First-principles data

According to r²SCAN, the (11-20) surface of FeCo2Ni [R3m] (7.4 Å film) has an E_vac − EF of 4.3 eV.
At the PBEsol+D3(BJ) level, Se_Te (q = 0) (site 1 of 4) in a sheet of BiSbTe2Se (20-atom supercell) (remark: doubtful) shows an electron affinity (EA) of 4.8 eV.
According to GGA-PBEsol, the (11-20) surface of LiLa2TaO6 [R-3] (5.7 Å film) has an electron affinity (EA) of 2.2 eV.
According to GGA-PBEsol, a neutral Sb vacancy in HfZrCSb [P63mc] (32-atom cell) has a density of electronic states g(E) within roughly 0.4 eV on either side of the Fermi level of 0.492 states/eV per atom.
At the r2SCAN+SOC level, La3Cu [Imm2] shows a density of electronic states g(E) within roughly 0.2 eV on either side of the Fermi level of 1.072 states/eV per atom and an average band velocity magnitude at EF of 2.674 10⁵ m/s.
At the HSE level, BeHg2PbS4 [P-42m] shows a calculated energy band gap of 0.9 eV.
At the GGA-PBEsol level, Vac_Ta (q = 0) in TaRuCo [P63/mmc] (relative to the pure elements, supercell of 36 atoms) shows a formation energy of 2.8 eV.
At the GGA-PBEsol level, the (110) surface of VIrAl2 [Fm-3m] (4.3 Å film) shows a net spin moment of 0.4 μB/atom.